amorphous WSi2, without spin, neighbours within 0.45 Å of the summed covalent radii by r2SCAN (remark: a learned potential made the glass) -> mean Si-Si distance 2.51 Å, mean Si-W distance 2.62 Å, mean W-W distance 3.16 Å